DFT results

Within RPBE//rev-vdW-DF2, HCOOH* → COOH* + H* on Mo(321) precovered with 10.8 F/nm² (surface cell area 1.11 nm²) (remark: not checked against measurements; the layer rearranges into a higher form than its reference, and a lower one may exist) is found to have a reaction energy with each species adsorbed separately of 0.28 eV. The ligand transfer Cl* + BBr3 → Br* + BClBr2, which hands Br to a top Cu atom (originally bonded to 3 Cl) on CuCl(110) (1.60 nm² surface cell) was studied in RPBE//r2SCAN+rVV10 (remark: not checked against measurements; the ligand ends on another atom; the whole slab distorted, so it may not be the real surface), where its ΔE$_{rxn}$ (separated reactants → separated products) equals -0.07 eV. the reaction BH3* → BH2* + H* on Rh(100) was studied in r2SCAN+rVV10//rev-vdW-DF2 (remark: not checked against measurements), where its reaction energy with each species adsorbed separately equals -0.56 eV. The reaction SiH4(g) → SiH3* + H* (dissociative adsorption) at two atoms of one trimer (bare As and bare As) on (2×2) reconstruction of clean GaAs(111)B (1.66 nm² surface cell) was studied in rev-vdW-DF2//r2SCAN+rVV10 (remark: not checked against measurements; other bonds change too), where its ΔE$_{rxn}$ from the separated reactants to the product equals 1.22 eV. The reaction Ga-O + HCl → Ga-Cl + H-O of one molecule with one Ga-O bond in vitreous InGaZnO$_4$ (single site picked for low TS energy, d(Ga–O) = 1.87 Å, attacked Ga coordination 5 O, leaving O coordination 2 Ga + 1 Zn, angles to the bond at that O = 115°, 123°) was studied in PBE0-D3(BJ) on r2SCAN+rVV10 geometries (remark: the same calculation in r2SCAN+rVV10 missed its lab check on reaction energies; a learned potential made the glass; other bonds change too; the search is unsure in glasses with a metal; the molecule falls apart with no barrier; the attacked bond doesn't fully break; includes a lasting rearrangement of the glass), where its overall reaction energy from the free gas molecule and guest-free glass to the product (negative if downhill) equals -0.54 eV. Within rev-vdW-DF2, the reaction CHCHCO* → CHCHC* + O* on Ir(100) (remark: not checked against measurements) is found to have a reaction energy with each species adsorbed separately of 0.12 eV. The etch step (*Ge)GeF3 + *Ge-F → *Ge + *Ge + GeF4(g) (GeF4 leaving, with a neighbour's F; once the site has reacted with 2 F2) on F-Ge(110) surface with each top Ge atom singly terminated (1.36 nm² surface cell) was studied in r2SCAN+rVV10 (remark: not checked against measurements; the atom is taken from another neighbour than the equation's), where its reaction energy (to the separated products, at the best site found) equals 0.48 eV. The reaction Si-O + HCl → Si-Cl + H-O of one molecule with one Si-O bond in vitreous HfSiO$_4$ (at a typical Si–O–Si linkage of 138°, breaking bond 1.62 Å, target Si bonded to 4 O, leaving O to 2 Si) was studied in r2SCAN on r2SCAN+rVV10 geometries (remark: the same calculation in r2SCAN+rVV10 missed its lab check on reaction energies; a learned potential made the glass; other bonds change too; the search is unsure in glasses with a metal; the attacked bond doesn't fully break), where its overall reaction energy from the free gas molecule and guest-free glass to the product (negative if downhill) equals 1.80 eV. Within PBE0-D3(BJ) on r2SCAN+rVV10 geometries, the reaction Y-O + HCl → Y-Cl + H-O of one molecule with one Y-O bond in vitreous Y$_2$O$_3$ (lowest value found among bonds of this type) (remark: the same calculation in r2SCAN+rVV10 missed its lab check on reaction energies; a learned potential made the glass; the search is unsure in glasses with a metal; the attacked bond doesn't fully break; includes a lasting rearrangement of the glass; includes a settling of the glass itself) is found to have an overall reaction energy from the free gas molecule and guest-free glass to the product (negative if downhill) of -2.43 eV. Within optB88-vdW//rev-vdW-DF2, the reaction Ni(CH3C(O)CHC(CH2)O)* → Ni* + CH3C(O)CHC(CH2)O* on Ni/Si-terminated NiSi(010) (axes b < a < c) (remark: this method puts whole depositions too far uphill) is found to have a reaction energy with each species adsorbed separately of -0.87 eV. the loss of one H atom from adsorbed CH$_3$CH$_2$CH$_2$ to the Hf/N-terminated HfN(100) surface, leaving CH$_3$CHCH$_2$* and H* was studied in r2SCAN+rVV10//rev-vdW-DF2 (remark: not checked against measurements), where its reaction energy with each species adsorbed separately equals 0.06 eV. the reaction Al(CH3)(Cp)* → Al(Cp)* + CH3* on Al-terminated NiAl(100) was studied in optB88-vdW//rev-vdW-DF2 (remark: this method puts whole depositions too far uphill; an adsorbate's ring lies on the surface, and has nearly left its metal), where its reaction energy with each species adsorbed separately equals -0.37 eV. the reaction Al(Me-amd)Cl2* → AlCl2* + Me-amd* on Al-terminated Ni2Al3(10-11) (Me-amd: N,N'-dimethylacetamidinate) was studied in optB88-vdW//rev-vdW-DF2 (remark: this method puts whole depositions too far uphill), where its reaction energy with each species adsorbed separately equals 0.24 eV. Within r2SCAN+rVV10//rev-vdW-DF2, the surface reaction cyclo[CH(SiI$_3$)CHCHCHCH](ads) → Cp(ads) + SiI$_3$(ads) on Si-terminated HfSi(210) (b < c < a setting) (remark: not checked against measurements; an adsorbate has partly split) is found to have a reaction energy with each species adsorbed separately of -1.36 eV. The etch step (*N)2SiF2 + Cl(g) → (*N)SiClF2 + *N• (Cl• breaking the Si-N back bond, from the Si side; once the site has reacted with 1 HF) on amorphous Si3N4 with 4.3 F and 4.3 NH per nm² (at a site where one Si atom starts bonded to F at 1.58, F at 1.58, N at 1.73, N at 1.74 Å, 1.16 nm² cell) was studied in rev-vdW-DF2//r2SCAN+rVV10 (remark: not checked against measurements; its edge-sharing tetrahedra may be unusually reactive; one patch of a glass that a learned potential made; one site of one small amorphous model; the product is barely a minimum; the surface is metastable, as it has a lower form; without the halogen atom's spin-orbit coupling), where its ΔE from the separated reactants to the product equals -0.10 eV. The reaction PH2* → PH* + H* (decomposition of an adsorbed fragment; the group's H moves to a surface Sb atom that is three or more bonds from its site, and its P atom bonds to a surface Ga atom that is two bonds from its site) at two bonded surface atoms (Ga-PH2 and Sb-H) on otherwise unpassivated GaSb(110) surface (1.58 nm² surface cell) was studied in r2SCAN+rVV10 (remark: not checked against measurements; the surface rearranged as it relaxed), where its energy change of the reaction equals 1.63 eV and its reaction energy for forming the product at the most favourable site found equals 0.62 eV. Within RPBE//rev-vdW-DF2, the reaction SiH4* → SiH3* + H* on Co/Si-terminated CoSi(100) precovered with 3.4 CH2CHCH2 per nm² (1.17 nm² cell) (remark: not checked against measurements; the layer rearranges into a higher form than its reference, and a lower one may exist; it may split as it lands) is found to have a reaction energy with each species adsorbed separately of -0.10 eV. the reaction CN* → C* + N* on Al/Co-terminated CoAl(110) precovered with 3.3 I per nm² (0.91 nm² cell) was studied in optB88-vdW//rev-vdW-DF2 (remark: not checked against measurements), where its reaction energy with each species adsorbed separately equals 0.37 eV. The reaction Si-C + H2S → Si-SH + H-C of one molecule with one Si-C bond in amorphous silicon oxycarbide with 9% C and no H (modelled as Si42C10O64) (at one 1.97 Å bond picked for a low product, with the attacked Si bonded to 3 O and 1 C, and the leaving C to 4 Si at angles of 100°, 110° and 111° to the bond) was studied in PBE0-D3(BJ) on r2SCAN+rVV10 geometries (remark: the same calculation in r2SCAN+rVV10 missed its lab check on reaction energies; the glass is a bond-switching model), where its overall reaction energy from the free gas molecule and guest-free glass to the product (negative if downhill) equals -2.04 eV. Within r2SCAN+rVV10, the reaction Ti-O + NH3 → Ti-NH2 + H-O of one molecule with one Ti-O bond in vitreous SrTiO$_3$ (at a single typical bond 1.78 Å long, where the attacked titanium has 4 Ti–O bonds and the leaving oxygen has 1 O–Ti and 3 O–Sr bonds, the reacting one at 99°, 108° and 133° to the others) (remark: this method missed its lab check on reaction energies; a learned potential made the glass; other bonds change too; the search is unsure in glasses with a metal; the attacked bond doesn't fully break) is found to have an overall reaction energy from the free gas molecule and guest-free glass to the product (negative if downhill) of 1.43 eV. The reaction SnCl2(g) → SnCl2* (addition to dangling bonds; the Sn atom bridges the two sites) at the two atoms of one dimer (bare Ge and bare Ge) on otherwise passivated Si(001)-(2×1):Cl surface (2.36 nm² supercell) was studied in rev-vdW-DF2//r2SCAN+rVV10 (remark: not checked against measurements), where its ΔE$_{rxn}$ (separated reactants → product) equals -0.75 eV. Within rev-vdW-DF2 on r2SCAN+rVV10 geometries, the reaction Zn-O + H2 → Zn-H + H-O of one molecule with one Zn-O bond in vitreous ZnSnO$_3$ (for one 2.07 Å Zn–O bond chosen for a low-energy transition state, attacked Zn bonded to 4 O, leaving O bonded to 3 Zn and 1 Sn at 97°, 111° and 125° to that bond) (remark: the same calculation in r2SCAN+rVV10 missed its lab check on reaction energies; a learned potential made the glass; the search is unsure in glasses with a metal; reducing the cations instead may be far more favourable; includes a lasting rearrangement of the glass) is found to have an overall reaction energy from the free gas molecule and guest-free glass to the product (negative if downhill) of 0.64 eV. Within rev-vdW-DF2 on r2SCAN+rVV10 geometries, the reaction B-C + CH3OH → B-OCH3 + H-C of one molecule with one B-C bond in amorphous SiBCN with 8 at.% H (Si$_{28}$B$_{24}$N$_{54}$C$_8$H$_{10}$ model) (at one 1.42 Å bond picked for a low product, with the attacked B bonded to 1 N and 1 C, and the leaving C to 1 B and 2 Si at angles of 117° and 125° to the bond) (remark: the same calculation in r2SCAN+rVV10 missed its lab check on reaction energies; the glass is a bond-switching model; this glass's gap and easiest reactions may be those of defects; the molecule splits at another bond first; the attacked bond doesn't fully break) is found to have an overall reaction energy from the free gas molecule and guest-free glass to the product (negative if downhill) of -2.22 eV. Within rev-vdW-DF2, SiF$_3$CH$_3$* dissociating to CH$_3$* + SiF$_3$* on Si/Ti-terminated C54 TiSi$_2$(131) in the a < b < c axis convention (remark: not checked against measurements) is found to have a reaction energy with each species adsorbed separately of -0.36 eV. Within r2SCAN+rVV10, the reaction O-H* + Ir(acac)3 → O-Ir(acac)2* + Hacac (first ligand exchange) on hydroxylated α-Al$_2$O$_3$(0001) with 15.3 bridging OH/nm² (1.37 nm² surface cell) (remark: not checked against measurements; a structure isn't fully relaxed) is found to have a reaction energy from separated reactants to separated products, best site found of 0.45 eV. SiH$_4$* → SiH$_3$* + H* on I-precovered, Si-terminated TaSi$_2$(10$\bar{1}$2) (6.5 I/nm²) (surface cell area 1.53 nm²) was studied in optB88-vdW//rev-vdW-DF2 (remark: not checked against measurements; the surface itself rearranges; an adsorbed state may be short-lived; the layer rearranges into a higher form than its reference, and a lower one may exist; the search may have missed a lower arrangement of the layer), where its reaction energy with each species adsorbed separately equals 0.93 eV. Within RPBE//rev-vdW-DF2, the dissociation step *CH$_3$N(CH$_3$)CH$_2$CH$_2$NCH$_2$ → *CH$_3$N(CH$_3$)CH$_2$CH$_2$N + *CH$_2$ on the (110) facet of CoSi$_2$ terminated by both Co and Si (remark: not checked against measurements) is found to have a reaction energy with each species adsorbed separately of -0.87 eV. The etch step *ZnCl + HCl(g) → *ZnCl-Cl + H (on 1 O), where Cl is shared with Zn (HCl splitting its H-Cl bond; once the site has reacted with 1 HCl) on clean w-ZnO(10$\bar{1}$0) (1.34 nm² surface cell) was studied in RPBE//r2SCAN+rVV10 (remark: not checked against measurements), where its reaction energy ΔE$_r$ (product relative to isolated reactants) equals -1.44 eV. the reaction Zr(MeCp)2* → Zr(cyclo[C(CH2)CHCHCHCH])(MeCp)* + H* on Al-terminated D023-ZrAl3(110) was studied in r2SCAN+rVV10//rev-vdW-DF2 (remark: this method puts whole depositions too far uphill), where its reaction energy with each species adsorbed separately equals 0.49 eV. The reaction O-InMe2* → O-In(CH2)* + CH4 (hydrogen transfer between ligands; following O-H* + InMe3 → O-InMe2* + CH4; the grafted In is bonded to one O and one OH of the surface) on α-cristobalite SiO$_2$(101) terminated by 4.9 non-geminal single silanol groups per nm² (1.63 nm² surface cell) was studied in rev-vdW-DF2//r2SCAN+rVV10 (remark: not checked against measurements), where its ΔE$_{rxn}$ (separated products, best site found) equals 2.35 eV. the reaction cyclo[C(CH3)(Si)CHCHCHCH]* → (MeCp)* + Si* on Sc/Si-terminated ScSi(010) (axes c < a < b) was studied in rev-vdW-DF2 (remark: not checked against measurements), where its reaction energy with each species adsorbed separately equals -1.65 eV. Within RPBE//r2SCAN+rVV10, the reaction OH* → O* + H* (ligand's decomposition on a metal; following H2O → OH* + H) on bare Al(111) (1.10 nm² cell) (remark: not checked against measurements) is found to have an energy change of the reaction of -0.37 eV and a reaction energy for forming the product at the most favourable site found of -0.72 eV.